Within HSEsol, Mg2CdZnS4 (010) [Cm] (9.9 Å thick film) is found to have a calculated min. direct gap of 3.595 eV. The (11-20) surface of In3GaAsSb3 [R3m] (8.9 Å film) was studied in HSE06 hybrid DFT, where its calculated min. direct gap equals 1.324 eV. Within HSE06 hybrid DFT, KPdH (100) [Cmcm] (13.6 Å thick film) is found to have a calculated min. direct gap of 1.471 eV. Within HSE06 hybrid DFT, CuI2Br (001) [P2_1/m] (10.3 Å thick film) is found to have a calculated min. direct gap of 0.797 eV. A (010)-oriented film of Cd2HgTe3 (≈14-Å-thick layer, film plane {110} in the underlying cubic frame, outermost Te exchanged for Se) was studied in HSE06 hybrid DFT, where its calculated min. direct gap equals 1.436 eV. Within DFT-LDA, GaAl2B2N5 [Imm2] is found to have a calculated min. direct gap of 2.877 eV. BiSb3SeTe5 [Cm] was studied in HSE06@PBE, where its calculated min. direct gap equals 0.425 eV. Within HSE06 hybrid DFT, a (010)-oriented film of Sr2Zn3O5 (thickness t ≈ 8 Å (ordered-cell indices), Mg substitution at the outermost Zn sites) is found to have a calculated min. direct gap of 3.369 eV. beta-sodium gallate (010) (3.6 Å thick film) was studied in BEEF-vdW, where its calculated min. direct gap equals 2.179 eV. Within HSE06 hybrid DFT, Cs2CaClI3 (100) [Immm] (10.7 Å thick film) is found to have a calculated min. direct gap of 4.838 eV. RaCd2P2 [I4/mmm] was studied in sX-LDA, where its calculated min. direct gap equals 0.683 eV and its direction-averaged hole mass mh (harmonic mean) equals 0.177 m₀. The (11-20) surface of Cd5S4Se [R-3m] (7.7 Å film) was studied in HSE06 hybrid DFT, where its calculated min. direct gap equals 1.089 eV. La2Pt2SbP (11-20) [P3m1] (4.4 Å thick film) was studied in optB88-vdW, where its calculated min. direct gap equals 0.285 eV. Within HSEsol, In3GaPAs3 (010) [Cm] (10.5 Å thick film) is found to have a calculated min. direct gap of 1.441 eV. strontium pyrotantalate [C2/m] was studied in GW (G₀W₀@r2SCAN), where its calculated min. direct gap equals 6.382 eV. As measured, Sr2Ta2O7 (Cmcm) has a band gap of 4.6 eV (powder). TiSn3S3Se5 [Pm] was studied in HSE06+D3, where its calculated min. direct gap equals 0.951 eV.